Simulation summary

ordered ZnSe0.4Te0.6 in Imm2, #44 by SevenNet-l3i5 (machine-learned potential) (remark: without LO-TO splitting) -> highest Γ-point phonon frequency 196 cm-1
Ta2NbWSe8 in Pmm2, #25, P_Se defect (next to 1 Ta and 2 W), 1 in 16 by MACE-MPA-0 (machine-learned potential) (remark: doubtful: it includes the strain energy of another functional's geometry) -> substitution energy 0.91 eV